First-principles data

compound & space group & theory & result \\
\hline
FePd$_3$Sb$_2$ & P$\bar{6}$m2 & r2SCAN & ρ 10.07 g/cm3; energy above the lowest-energy combination of other phases 194 meV/atom; cohesion energy 3.85 eV atom⁻¹; N(E$_F$) 0.44 per eV per atom \\
Cs$_4$TiF$_{10}$ & C2 & GW (G₀W₀@r²SCAN) & calculated energy gap 6.03 eV \\